4H-silicon carbide (P6_3mc), silicon-site iridium, 4H polytype, charge -2, spin 3/2, on the hexagonal site of Si, about C3v symmetry, nucleus: Ir with 4 C at 2.06 to 2.08 Å, part of the defect and with the most spin / HSE06 (remark: transition-metal guests' couplings missed their lab check; the orbital term is left out, and may be large; the isotropic part lacks core polarization; in a test radical the isotropic part was over 25% off the all-electron value) / axial ¹⁹³Ir hyperfine coupling b (A∥ = a + 2b): -0.79 MHz